First-principles data

When a nanosheet of O1-nickel(IV) oxide (number of layers: 1) is calculated with PBE+D3(BJ), the CBM effective mass is 1.03 m0.
We ran TPSS on trigonal Mo2SSe3 (#156) and found that its calculated largest Eg near the Fermi energy is 0.761 eV and its calculated gap between the highest occupied and lowest unoccupied levels is 0.761 eV.
We ran PBE on WAu7 (Im-3m) and found that its formation energy per atom is 0.40 eV per atom.
We ran r²SCAN on Fe_Cr in rhombohedral TiCrC2 (#166) (1 out of 7) and found that its density of electronic states g(E) within roughly 0.4 eV on either side of the Fermi level is 0.435 states/eV per atom, its spin polarisation in the vicinity of the Fermi level is 43.46 %, its net spin magnetic moment per cell is 13.19 μB and its largest on-site spin moment is 2.372 μB.
We ran PBEsol on a (11-20)-oriented trigonal In2PAs surface (#156) (film thickness 6.3 Å) and found that its ionization potential (IP) is 5.36 eV.
When a (100)-oriented tetragonal RuIrO4 surface (#113) (film thickness 4.5 Å) is calculated with PBEsol, the density of electronic states g(E) within roughly 0.2 eV on either side of the Fermi level is 0.903 states/eV per atom.
We ran LDA on the (100) surface of InGaSeTe (C2) (12.7 Å film) and found that its EA is 4.49 eV.
When a nanosheet of WMoS4 (biaxial strain ε∥ = +2%) is calculated with vdW-DF2, the EA is 4.79 eV.
When a sheet of B2PN is calculated with HSE06, the EA is 2.80 eV.
When monoclinic Pt2GeCO2 (#7) is calculated with PBEsol, the softest optical mode frequency at q = 0 (negative if unstable) is 75.95 cm^-1.
We ran PBEsol on trigonal SnCSi (#156) and found that its a is 3.638 angstrom and its cell parameter along the c axis is 8.997 angstrom.
We ran PBEsol on orthorhombic TaNb2N3 (#38) and found that its density of electronic states g(E) within roughly 0.4 eV on either side of the Fermi level is 0.143 states/eV per atom.
When a nanosheet of rhombohedral Sb2Se2Te (#160) (number of layers: 1) is calculated with rev-vdW-DF2, the calculated direct gap Eg,dir is 0.974 eV.
When rock-salt lithium fluoride is calculated with LDA, the mean electronic dielectric constant ε∞ is 2.094, the static refractive index n(0) averaged over directions is 1.447 and the optical anisotropy Δn (ne − no) is 0.000. Experiment gives it an electronic permittivity of 1.92 (square of refractive index) and a refractive index of 1.3921 (at 589.3 nm, 294 K).
We ran PBE on In_i^{0} in trigonal In5GaP6 (#156) (36-site supercell) (remark: doubtful) and found that its net spin magnetic moment per cell is 0.000 μB and its largest on-site spin moment is 0.000 μB.
We ran PBE on a (100)-oriented orthorhombic NbVO5 surface (#31) (film thickness 9.3 Å) and found that its surface energy per unit area is 0.54 J/m^2.